Calculated properties

r²SCAN+rVV10 with HSE06 band edges predicts that a SnF3(100)/InP(110) stack has an Ev(SnF3) - Ev(InP) of -2.17 eV and an Ec(SnF3) - Ec(InP) of 0.418 eV.
r²SCAN+rVV10 predicts that the LiI(100)/ZnTe(100) interface has a work of separation (WoS) of 0.451 J/m^2, a closest atomic contact across the interface of 2.88 Å and an interface dipole barrier of -0.750 eV.
r²SCAN+rVV10 gives the ZrB12(100)/AlP(110) interface (remark: this method failed a lab check: work of separation) a work of separation (WoS) of 1.54 J/m^2.
r²SCAN+rVV10 predicts that the KF(100)/Si(100) interface has a closest atomic contact across the interface of 2.11 Å and an interface dipole barrier of -4.28 eV.
r²SCAN+rVV10 gives the Si(110)/RuTe2(110) interface a work of separation (WoS) of 1.91 J/m^2, a closest atomic contact across the interface of 2.42 Å and an interface dipole barrier of 0.594 eV.
r²SCAN+rVV10 with HSE06 band edges predicts that a K2PtS2(011)/cubic ZnS(110) stack has an Ev(K2PtS2) - Ev(ZnS) of 1.36 eV and an Ec(K2PtS2) - Ec(ZnS) of 0.362 eV.
r²SCAN+rVV10 gives the GaP(111)B/trigonal La2O3(0001) interface a work of separation (WoS) of 1.01 J/m^2, a closest atomic contact across the interface of 1.82 Å and an interface dipole barrier of 0.837 eV.
r²SCAN+rVV10 with HSE06 band edges predicts that PtO2/PbI2 bilayer (remark: this method failed a lab check: barrier for holes) has an Ev(PbI2) - Ev(PtO2) of 1.37 eV.